Ca3Au2Si4 (space group C2/m) by r²SCAN -> Au-site V<sub>zz</sub> 37.6 ×10²¹ V/m², Au-site field-gradient asymmetry parameter 0.30, modulus of the gold nuclear quadrupole coupling e²Qq/h 497 MHz, position of the highest-frequency peak in the gold NQR spectrum 252 MHz
C<sub>18</sub>H<sub>26</sub>F<sub>12</sub>HgN<sub>2</sub>P<sub>2</sub>S<sub>2</sub> (space group #2) by r2SCAN+rVV10 -> Hg-site V<sub>zz</sub> -75.9 ×10²¹ V/m², Hg-site field-gradient asymmetry parameter 0.25
Al<sub>3</sub>Au<sub>2</sub>IrTi<sub>2</sub>Hf (space group #38) by r²SCAN -> Ir-site V<sub>zz</sub> -14.7 ×10²¹ V/m², Ir-site field-gradient asymmetry parameter 0.26, modulus of the iridium nuclear quadrupole coupling e²Qq/h 289 MHz, position of the highest-frequency peak in the iridium NQR spectrum 146 MHz
OsFeCsO<sub>6</sub> (space group #149) by r2SCAN+U -> Os-site V<sub>zz</sub> -12.6 ×10²¹ V/m², Os-site field-gradient asymmetry parameter 0.00, modulus of the osmium nuclear quadrupole coupling e²Qq/h 262 MHz, position of the highest-frequency peak in the osmium NQR spectrum 131 MHz
IrAg<sub>3</sub>Br<sub>8</sub> (space group #166) by r2SCAN+rVV10 -> Ir-site V<sub>zz</sub> 2.14 ×10²¹ V/m², Ir-site field-gradient asymmetry parameter 0.00, modulus of the iridium nuclear quadrupole coupling e²Qq/h 42.3 MHz, position of the highest-frequency peak in the iridium NQR spectrum 21.1 MHz
Y6PtSb2 (space group P-62m) by r2SCAN+rVV10 -> Pt-site V<sub>zz</sub> 28.2 ×10²¹ V/m², Pt-site field-gradient asymmetry parameter 0.00
AuZr<sub>3</sub>N (space group #63) by r²SCAN -> Au-site V<sub>zz</sub> 32.1 ×10²¹ V/m², Au-site field-gradient asymmetry parameter 0.59, modulus of the gold nuclear quadrupole coupling e²Qq/h 424 MHz, position of the highest-frequency peak in the gold NQR spectrum 224 MHz
Zn<sub>4</sub>Au<sub>2</sub>Rh (space group #139) by r²SCAN -> Au-site V<sub>zz</sub> -7.76 ×10²¹ V/m², Au-site field-gradient asymmetry parameter 0.00, modulus of the gold nuclear quadrupole coupling e²Qq/h 103 MHz, position of the highest-frequency peak in the gold NQR spectrum 51.3 MHz
CaLa3Au4 (space group I4/mmm) by r²SCAN -> Au-site V<sub>zz</sub> -1.20 ×10²¹ V/m², Au-site field-gradient asymmetry parameter 0.71
CuPtPdRh (space group #99) by r²SCAN -> Pt-site V<sub>zz</sub> 3.26 ×10²¹ V/m², Pt-site field-gradient asymmetry parameter 0.00
In<sub>4</sub>Pd<sub>2</sub>IrBa (space group #166) by r²SCAN -> Ir-site V<sub>zz</sub> -2.02 ×10²¹ V/m², Ir-site field-gradient asymmetry parameter 0.00
Pt<sub>2</sub>HfY (space group #11) by r²SCAN -> Hf-site V<sub>zz</sub> 17.5 ×10²¹ V/m², modulus of the hafnium nuclear quadrupole coupling e²Qq/h 1427 MHz, position of the highest-frequency peak in the hafnium NQR spectrum 306 MHz